First-principles data

Q: What does LDA give for single-layer GeS with the SnS-type structure (+2% armchair strain, transverse lattice parameter fixed, optimized from a polar starting geometry) (remark: not checked against measurements)?
A: The normal component of the 2D stress tensor along armchair (tension-positive convention) is 0.55 N/m and the zigzag-direction 2D stress (positive in tension) is 0.58 N/m.